Computed values

Within r2SCAN+SOC, a neutral Al vacancy (next to 8 Al and 4 Ti) in TiMoAl4 (space group I-4m2) (48-atom cell, from the pure elements) (remark: doubtful: it includes the strain energy of another functional's geometry) is found to have a formation energy of 1.83 eV.

A neutral C interstitial defect in AlB2-type vanadium diboride (space group #191) (24-atom cell, B-rich) was studied in rSCAN (remark: doubtful: it includes the strain energy of another functional's geometry), where its formation energy equals 6.09 eV.

A neutral vacancy on the Zn sublattice in ZnBeTe₂ (space group #115) (32-atom cell, from the pure elements) was studied in HSE (remark: doubtful: it includes the strain energy of another functional's geometry), where its formation energy equals 3.09 eV.

Within r²SCAN, a neutral vacancy on the Sr sublattice in IrSrSi (space group #129) (24-atom cell, from the pure elements) is found to have a formation energy of 2.56 eV.

A neutral H interstitial defect in Zr₅Ge₃ (space group #69) (32-atom cell, Ge-rich) was studied in HSE (remark: doubtful: it includes the strain energy of another functional's geometry), where its formation energy equals -1.22 eV.

Within r²SCAN, a neutral V vacancy in SrVNiAs2 (space group I-4m2) (25-atom cell, from the pure elements) is found to have a formation energy of 1.23 eV.

Within LDA, a neutral N interstitial defect in Zn₈Ca₃Sr (space group #8) (36-atom cell, from the pure elements) (remark: doubtful: it includes the strain energy of another functional's geometry) is found to have a formation energy of -1.23 eV.

Within SevenNet-0 (machine-learned potential), a neutral Sr vacancy (site 1 of 2) in Sr3TaTi2O9 (space group P-3m1) (30-atom cell, from the pure elements) is found to have a formation energy of 3.17 eV.

Within r2SCAN+D3(BJ), a neutral Se vacancy (site 2 of 2) in ZrSSe (space group Pmn21) (24-atom cell, from the pure elements) is found to have a formation energy of 3.78 eV.

A neutral vacancy on the Fe sublattice (next to 8 Fe) in Al₂GaFe₅ (space group #139) (32-atom cell, from the pure elements) was studied in BEEF-vdW (remark: doubtful: it includes the strain energy of another functional's geometry), where its formation energy equals 1.37 eV.

Within mBEEF, a neutral Li-on-Te antisite defect in Li₃HTeO₄ (space group #11) (36-atom cell, from the pure elements) (remark: doubtful: it includes the strain energy of another functional's geometry) is found to have a formation energy of 4.87 eV.

A neutral Al-on-Cu antisite in CoCuAl2 (space group Fm-3m) (32-atom cell, from the pure elements) was studied in r²SCAN (remark: doubtful), where its formation energy equals 0.60 eV.

Within LDA, a neutral Bi-on-Mg antisite defect (site 1 of 3) in BiY₆Mg₅ (space group #71) (24-atom cell, from the pure elements) (remark: doubtful: it includes the strain energy of another functional's geometry) is found to have a formation energy of -1.61 eV.

Within r2SCAN+SOC, a neutral vacancy on the C sublattice (next to 5 Hf and 1 Ta) in Ta₂Hf₅C₇ (space group #2) (28-atom cell, from the pure elements) (remark: doubtful: it includes the strain energy of another functional's geometry) is found to have a formation energy of 1.58 eV.

Within PET-MAD-S 1.6 (machine-learned potential), a neutral vacancy on the Sr sublattice in Mg₅Sr (space group #123) (54-atom cell, Mg-rich) is found to have a formation energy of 1.30 eV.

Within HSE, a neutral vacancy on the Pd sublattice (site 1 of 4) in Pd₈YSr₃ (space group #8) (36-atom cell, from the pure elements) (remark: doubtful: it includes the strain energy of another functional's geometry) is found to have a formation energy of 1.97 eV.

Within OFR2, a neutral N interstitial defect in Pd₅RuNb₂ (space group #55) (32-atom cell, from the pure elements) (remark: doubtful: it includes the strain energy of another functional's geometry) is found to have a formation energy of 0.31 eV.

A neutral Ta vacancy in TaWN (space group P3m1) (27-atom cell, from the pure elements) was studied in GGA-PBEsol (remark: doubtful), where its formation energy equals 0.78 eV.

Within GGA-PBEsol, a neutral Si-on-Ge antisite defect (site 3 of 6) in SnGe₃Si (space group #44) (30-atom cell, from the pure elements) is found to have a formation energy of 0.12 eV.

A neutral vacancy on the O sublattice (site 3 of 4) in HBiSe₂O₆ (space group #36) (60-atom cell, from the pure elements) was studied in MACE-MPA-0 (machine-learned potential) (remark: doubtful: it includes the strain energy of another functional's geometry), where its formation energy equals 2.40 eV.

Within HSE, a neutral vacancy on the Ge sublattice (site 8 of 8) in Sn₃Ge₈Si (space group #8) (36-atom cell, from the pure elements) (remark: doubtful: it includes the strain energy of another functional's geometry) is found to have a formation energy of 1.91 eV.

A neutral vacancy on the Sn sublattice in thallium tin trichloride (TlSnCl₃) (space group #148) (30-atom cell, from the pure elements) was studied in HSE (remark: doubtful: it includes the strain energy of another functional's geometry), where its formation energy equals 0.73 eV.

Within MS-B86bl, a neutral Li interstitial defect in Sn₃Ta₂Se₁₀ (space group #164) (45-atom cell, from the pure elements) (remark: doubtful: it includes the strain energy of another functional's geometry) is found to have a formation energy of -1.29 eV.

A neutral Sb-on-Ni antisite defect in AuNi₃Sb₈ (space group #148) (48-atom cell, from the pure elements) was studied in BEEF-vdW (remark: doubtful: it includes the strain energy of another functional's geometry), where its formation energy equals 2.10 eV.

A neutral vacancy on the S sublattice in Sc₂SeS (space group #194) (32-atom cell, from the pure elements) was studied in MACE-MPA-0 (machine-learned potential), where its formation energy equals 4.13 eV.

Within AM05, a neutral vacancy on the Al sublattice (next to 10 Al and 4 Cr) in Al₂Cr (space group #63) (48-atom cell, Cr-rich) (remark: doubtful: it includes the strain energy of another functional's geometry) is found to have a formation energy of 1.41 eV.

A neutral vacancy on the Mg sublattice (next to 10 Mg and 2 Nb) in BiNbMg₁₄ (space group #187) (48-atom cell, from the pure elements) was studied in OFR2 (remark: doubtful: it includes the strain energy of another functional's geometry), where its formation energy equals 1.39 eV.

A neutral vacancy on the Sr sublattice in Ag₂SrSi₂ (space group #139) (25-atom cell, from the pure elements) was studied in GGA-PBEsol, where its formation energy equals 3.93 eV.

Within GGA-PBEsol, neutral interstitial Ge in AuLaCaGe (space group #216) (32-atom cell, from the pure elements) is found to have a formation energy of 1.51 eV.

A neutral vacancy on the Ir sublattice in Al₃IrTi (space group #221) (30-atom cell, from the pure elements) was studied in r²SCAN, where its formation energy equals 4.19 eV.

Within MACE-MPA-0 (machine-learned potential), a neutral Si-on-Ge antisite in VW2GeSi5 (space group I4mm) (36-atom cell, from the pure elements) is found to have a formation energy of -0.61 eV.

Within HSE, a neutral Te vacancy in Cd3ZnSe3Te (space group R3m) (32-atom cell, from the pure elements) is found to have a formation energy of 2.58 eV.